| Compound | Symmetry | Case | Theory | Result |
|---|---|---|---|---|
| LaMnSbO$_6$ | P312 | at p = 6 GPa | PBEsol | volume 13 Å³ per atom |
| Sr3Ga3Ge2TaO14 | P321 | +1% biaxial strain in the (0001) plane | DD-r2SCANH | calculated smallest direct gap 6.993 eV |